PET-MAD-S 1.6 (machine-learned potential) gives the (10-10) facet of SnPd2Y (space group P6_3/mmc, hexagonal) (7.8 Å film) a surface formation energy of 1.59 J/m^2.

PET-OMat-S (machine-learned potential) predicts that the (10-10) facet of In3PtIr2Mg3 (space group P-62m, hexagonal) (19.7 Å film) has a surface formation energy of 1.00 J/m^2.

DFT-HSE06 gives the (110) facet of PdCoLaSb2 (space group P4/nmm, tetragonal) (9.0 Å film) (remark: doubtful: it includes the strain energy of another functional's geometry) a surface formation energy of 1.06 J/m^2.

DFT-PBEsol predicts that the (0001) facet of SnPtMg2 (space group P6_3/mmc, hexagonal) (8.4 Å film) has a surface formation energy of 0.98 J/m^2.

SevenNet-0 (machine-learned potential) gives the (100) surface of Mg2Zn3S5 (space group I-4m2) (7.7 Å film) a surface formation energy of 0.53 J/m^2.

DFT-PBEsol gives the (110) facet of CuHf3C (space group Cmcm, orthorhombic) (12.6 Å film) a surface formation energy of 2.50 J/m^2.

DFT-r2SCAN gives the (001) surface of Y2AgSe (space group Cmcm) (4.1 Å film) a surface formation energy of 1.07 J/m^2.

DFT-r2SCAN predicts that the (001) facet of VMg4O5 (space group I4/m, tetragonal) (8.5 Å film) (remark: not the ground state) has a surface formation energy of 1.13 J/m^2.

DFT (LDA) predicts that the (001) facet of ordered Ge0.5Si0.5O2 (space group P-42_1m, tetragonal) (16.7 Å film) (remark: doubtful: it includes the strain energy of another functional's geometry) has a surface formation energy of 2.97 J/m^2.

HSE12s predicts that the (110) surface of SrAu2Ge2 (space group P4/nmm) (4.4 Å film) (remark: doubtful: it includes the strain energy of another functional's geometry) has a surface formation energy of 0.71 J/m^2.

r²SCAN+SOC predicts that the (100) facet of Ga3RhLa (space group I4mm, tetragonal) (6.4 Å film) (remark: doubtful: it includes the strain energy of another functional's geometry) has a surface formation energy of 1.21 J/m^2.

r²SCAN+D3(BJ) gives the (110) facet of ZnAgAu2 (space group P4/mmm, tetragonal) (6.3 Å film) a surface formation energy of 1.33 J/m^2.